Simulation summary

polar orthorhombic (Pca21) ZrO2 with Mg on 3.12% of the cation sites, compensating vacancies on 1.56% of the O sites and uncompensated vacancies on 1.56% of the O sites, stress-free, one quasi-random Zr31MgO62 cell; DFT-HSE06 (remark: not checked against measurements); Hill-averaged bulk modulus 199 GPa; GH 99 GPa
polar orthorhombic (Pca21) Hf₀.₇₅Zr₀.₂₅O₂ with Ge on 6.25% of the cation sites, stress-free, Hf₂₃Zr₇Ge₂O₆₄ SQS supercell, one configuration; r2SCAN+rVV10 (remark: not checked against measurements; uncertain, as one strain is very soft); Hill-averaged bulk modulus 196 GPa; GH 101 GPa